Computed values

optB88-vdW//rev-vdW-DF2 run on the reaction Al(CH3CH(CH2)CH3)2Cl* → Al(CH3CH(CH2)CH3)2* + Cl* on Al-terminated Ni2Al3(10-11) (remark: this method puts whole depositions too far uphill) finished: reaction energy (each species adsorbed separately) = -0.10 eV
optB88-vdW//rev-vdW-DF2 run on the reaction TiI* + H* → Ti* + HI* on Si/Ti-terminated Ti5Si3(0001) (remark: this method puts whole depositions too far uphill; the program warned about an electronic state) finished: reaction energy (each species adsorbed separately) = 3.09 eV
r2SCAN+rVV10//rev-vdW-DF2 run on surface reaction CCHNH_ads → CCHN_ads + H_ads on CoSi2(110), Co/Si termination (remark: not checked against measurements) finished: reaction energy (each species adsorbed separately) = 0.20 eV
RPBE//rev-vdW-DF2 run on CH3NH* dissociation to CH3N* + H* over Si-terminated HfSi(210) (lattice constants b < c < a) (remark: not checked against measurements) finished: reaction energy (each species adsorbed separately) = -0.42 eV